Computed values

Bi substituting for Sn (5-fold site) in SrRh2Sn2 [Cmme] (1 in 12) was studied in N12 (remark: doubtful: it includes the strain energy of another functional's geometry), where its ΔE_sub equals 0.72 eV.
Al substituting for Sn (next to 3 S and 3 Te) in Pb4Sn3S2Te5 [P1] (1 in 6) was studied in GGA-PBEsol, where its lattice parameter a equals 4.416 angstrom, its unit-cell parameter b equals 9.819 angstrom, its unit-cell parameter c equals 10.76 angstrom, its mean distance between the dopant and its 6 nearest neighbours equals 2.840 angstrom and its relative change in volume per atom equals -0.474 %.